DFT results

Calculations on the (110) facet of cubic Mg-In compound MgIn₃ (No. 221) (half a layer of MgIn termination above 2 In) with r2SCAN meta-GGA yield a shift of the outer Mg atoms toward the vacuum, relative to the slab midplane of -0.48 angstrom and a shift of the outer In atoms toward the vacuum, relative to the slab midplane of -0.18 angstrom.